| Formula | Space group | Case | Functional | Result | experimental value |
|---|---|---|---|---|---|
| Nd5Er9Pt6 | Cm | - | r²SCAN | density 10.47 g/cm^3; formation energy with respect to competing phases 38 meV/atom; N(E_F) 1.08 per eV per atom | - |
| PbSnSe2 | P4mm | - | vdW-DF3-opt2 | density 7.08 g/cm^3; N(E_F) 0.013 per eV per atom | - |
| tetragonal Ba2YCu3O6 | P4/mmm | - | r²SCAN | density 6.13 g/cm^3; formation energy with respect to competing phases -14 meV/atom; atomisation energy per atom 5.21 eV atom⁻¹ | density 6.19 g/cm³ (tetragonal oxygen-defect perovskite, single crystal, X-ray density from cell, single-crystal X-ray diffraction) |
| MnB4 | P21/c | no spin | r²SCAN | density 4.56 g/cm^3; atomisation energy per atom 5.82 eV atom⁻¹; N(E_F) 0.018 per eV per atom | MnB4 (monoclinic): density 4.45 g/cm³ (theoretical density from lattice) |
| RhZnAl2 | Cmme | - | r²SCAN | density 6.65 g/cm^3; atomisation energy per atom 4.11 eV atom⁻¹; N(E_F) 0.254 per eV per atom | - |
| Ti3IrO | Pnma | - | r²SCAN | density 8.66 g/cm^3; formation energy with respect to competing phases 3 meV/atom; atomisation energy per atom 6.40 eV atom⁻¹; N(E_F) 0.63 per eV per atom | - |
| Hf2Po | C2/m | - | r²SCAN | density 11.37 g/cm^3; formation energy with respect to competing phases 26 meV/atom; atomisation energy per atom 5.32 eV atom⁻¹; N(E_F) 0.62 per eV per atom | - |
| TiNiRh2 | P4_2/mmc | - | r²SCAN | density 9.87 g/cm^3; formation energy with respect to competing phases 5 meV/atom; atomisation energy per atom 5.66 eV atom⁻¹; N(E_F) 0.72 per eV per atom | - |
| Tl2ZrSnS4 | C2/c | - | r2SCAN+rVV10 | density 6.23 g/cm^3; formation energy with respect to competing phases 4 meV/atom; atomisation energy per atom 4.30 eV atom⁻¹ | - |
| CsSc4S6 | C2/m | - | r²SCAN | density 3.27 g/cm^3; formation energy with respect to competing phases 7 meV/atom; atomisation energy per atom 5.28 eV atom⁻¹; N(E_F) 0.25 per eV per atom | - |
| MnCu4O2 | R-3 | - | r²SCAN | density 7.47 g/cm^3; formation energy with respect to competing phases 112 meV/atom; atomisation energy per atom 4.25 eV atom⁻¹; N(E_F) 0.22 per eV per atom | - |
| CaAgMg2GaTe5 | C222_1 | - | r2SCAN+rVV10 | density 4.43 g/cm^3; formation energy with respect to competing phases 103 meV/atom; atomisation energy per atom 3.27 eV atom⁻¹ | - |